thermal ALD of Rh on Rh(111) from Rh(acac)(CO)2, then CH3CH(CH3)OH, doses: 10 Pa for 2 s then 100 Pa for 10 s, with 5 s purges, acac: acetylacetonate by a mean-field microkinetic model on rev-vdW-DF2 (worse than guessing on published processes) (remark: this model missed its lab check; the model has no sink for the precursor's carbon, so any that stays limits growth; saturation is unsure, as dense layers rebuild the surface; unlimited, CVD-like growth from an endless supply of gas, with solid C favoured) => net growth per cycle of rhodium at a deposition temperature of 300 °C 1.6 atoms/nm², net growth per cycle of rhodium at a deposition temperature of 400 °C 46 atoms/nm²
thermal ALD of RhSi on Si-terminated MnP-type RhSi(011) (b < a < c) using RhF$_6$ followed by SiH$_2$I$_2$, doses: 10 Pa for 2 s then 100 Pa for 10 s, with 5 s purges by a mean-field microkinetic model on RPBE//rev-vdW-DF2 (worse than guessing on published processes) (remark: this model missed its lab check; some by-products' volatility is assumed; saturation is unsure, as dense layers rebuild the surface; etching; that may be false, as this functional puts deposition too far uphill; etching may be this functional's error) => net growth per cycle of rhodium at a deposition temperature of 300 °C -0.72 atoms/nm², net growth per cycle of silicon at a deposition temperature of 300 °C -0.72 atoms/nm²